{"compound": "loss of one Rh atom from Rh(SiH3) to give SiH3 in the gas phase", "method": "r2SCAN-D4//ωB97X-D3(BJ)", "remark": "not checked against measurements; a ground state's spin is unsure; an atom's spin-orbit lowering may be too small", "bond dissociation energy at 0 K [eV]": 2.86}
{"compound": "Si-I", "system": "substitutional gold dopant complexed with a substitutional aluminum dopant, net spin 2 μB at charge 0 and 1 μB at charge -1", "method": "r2SCAN", "remark": "the spin is unsure; a lower electronic state was found; such energies were too low in their lab check", "vertical emission energy if radiative (electron capture at charge 0) [eV]": 0.27, "vertical photoionization energy (electron release from charge -1) [eV]": 0.46, "vertical emission energy if radiative (hole capture at charge -1) [eV]": 0.31, "vertical photoionization energy (hole release from charge 0) [eV]": 0.50}
{"compound": "4H-SiC", "space_group": "P63mc", "system": "interstitial Ta, net spin 1 μB at charge +2 and 0 μB at charge +1", "method": "HSE06", "remark": "such energies were too low in their lab check", "vertical emission energy if radiative (electron capture at charge +2) [eV]": 1.14, "vertical photoionization energy (electron release from charge +1) [eV]": 1.78, "vertical emission energy if radiative (hole capture at charge +1) [eV]": 1.36, "vertical photoionization energy (hole release from charge +2) [eV]": 2.01}
{"compound": "LaNiIn", "space_group": "P-62m", "system": "r2SCAN structure", "method": "r2SCAN", "product ρλ of resistivity and mean free path (constant mean free path, along a) [×10⁻¹⁶ Ω m²]": 22.4, "product ρλ of resistivity and mean free path (constant mean free path, along c) [×10⁻¹⁶ Ω m²]": 10.9, "product ρλ of resistivity and mean free path (constant mean free path, from the conductivity's mean over directions) [×10⁻¹⁶ Ω m²]": 16.6}
{"compound": "Mo(110) surface", "method": "PBEsol", "work function [eV]": 4.7}
{"compound": "gas-phase reaction ScCl3 + H2O → ScCl2(OH) + HCl", "method": "transition-state theory on PBE0-D3(BJ)//ωB97M-V", "remark": "not checked against measurements; the saddle lies below the separated products; the reactants first form a complex; a lower saddle may have been missed; the barrier from the reactants' complex may be much higher", "log10 of the rate per molecule in s⁻¹ under 100 Pa of the co-reactant (200 °C)": 4.3, "log10 of the rate per molecule in s⁻¹ under 100 Pa of the co-reactant (300 °C)": 4.9, "log10 of the rate per molecule in s⁻¹ under 100 Pa of the co-reactant (400 °C)": 5.3}
{"compound": "Ru(0001) slab with a BH adsorbate layer", "system": "1.02 nm² cell", "method": "RPBE//rev-vdW-DF2", "mean formation energy per adsorbate (1.0 per nm², against BH3(g) and H2(g)) [eV]": -1.38, "mean formation energy per adsorbate (5.9 per nm², against BH3(g) and H2(g)) [eV]": -1.73, "mean formation energy per adsorbate (11.8 per nm², against BH3(g) and H2(g)) [eV]": -1.56, "mean formation energy per adsorbate (15.7 per nm², against BH3(g) and H2(g)) [eV]": -1.43, "mean formation energy per adsorbate (16.7 per nm², against BH3(g) and H2(g)) [eV]": -1.40, "mean formation energy per adsorbate (17.7 per nm², against BH3(g) and H2(g)) [eV]": -1.38}
{"compound": "alpha-quartz SiO2", "space_group": "P3221, no. 154", "system": "vacancy on the oxygen sublattice complexed with silicon-site phosphorus, charge 0, spin 1/2, about C1 symmetry, nucleus: O with 2 Si at 1.62 to 1.64 Å, 1.64 Å from the atom with the most spin", "method": "HSE06", "net p spin on the atom (in its PAW sphere) [electrons]": 0.013}